Calculations on rocksalt lanthanum monophosphide in Fm-3m (+3% biaxial strain in the (001) plane) with PBEsol yield a min. optical phonon freq. at Γ (imag. as negative) of 117.4 cm-1.
With PBE, we obtain for tetragonal SrZrO3 in I4/mcm a min. optical phonon freq. at Γ (imag. as negative) of -88.08 cm-1, a mean electronic dielectric constant ε∞ of 4.616, an isotropically averaged refractive index n(λ → ∞) of 2.148 and a refractive index difference ne − no of 0.031.
With PET-MAD-S 1.6 (machine-learned potential), we obtain for SiO2 in P6422 (+1.6% biaxial strain in the (0001) plane) a min. optical phonon freq. at Γ (imag. as negative) of -53.20 cm-1.
Calculations on ScLuAl2O6 in I-42m with PBE yield a min. optical phonon freq. at Γ (imag. as negative) of -250.2 cm-1.
With SevenNet-0 (machine-learned potential), we obtain for ScYO3 in P3m1 (at 10 GPa) a min. optical phonon freq. at Γ (imag. as negative) of 155.6 cm-1.
With MACE-MPA-0 (machine-learned potential), we obtain for HfWO4 in Pc a min. optical phonon freq. at Γ (imag. as negative) of 84.07 cm-1.
With EAM (force field), we obtain for TiTa2Al9 in Fmmm (+1% biaxial strain in the (001) plane) a min. optical phonon freq. at Γ (imag. as negative) of -37.20 cm-1.
With PBE, we obtain for Zr2N2O in P21/m a min. optical phonon freq. at Γ (imag. as negative) of -41.48 cm-1.
Calculations on cubic diamond (carbon) (+1% biaxial strain in the (111) plane, other dimensions held) with r2SCAN+D3(BJ) yield a min. optical phonon freq. at Γ (imag. as negative) of 1297 cm-1.
With PBEsol, we obtain for SrSnSe3 in P63/mmc a min. optical phonon freq. at Γ (imag. as negative) of -77.99 cm-1.
Calculations on hcp yttrium in P63/mmc with PBE yield a min. optical phonon freq. at Γ (imag. as negative) of 87.82 cm-1.
Calculations on In4PAs3 in Pmm2 with MACE-MPA-0 (machine-learned potential) yield a min. optical phonon freq. at Γ (imag. as negative) of 50.72 cm-1.